1. C2 on O/Ru(0001) at an O precoverage of 7.9 atoms/nm², in-plane cell area 1.02 nm²: RPBE//rev-vdW-DF2 (remark: the same calculation in rev-vdW-DF2 missed its lab check on clean surfaces; the layer rearranges into a higher form than its reference, and a lower one may exist) formation energy (against CH4(g) and H2(g)) 4.84 eV, change in adsorption energy from the clean surface (positive if weaker) 1.25 eV